{"formula": "bare (100) surface of TiC", "case": "ordered monolayer of the carboxylic acid C7H6O2 (R-COOH → RCOO* + ½ H2, R = phenyl), 4.29 × 10¹⁴ molecules/cm², 2 per cell", "xc": "BEEF-vdW on rev-vdW-DF2 geometries", "remark": "not checked against measurements", "monolayer formation energy per molecule from the uncoated substrate and the vapor (negative values favorable) [eV]": -1.08, "bare-substrate work function [eV]": 4.65}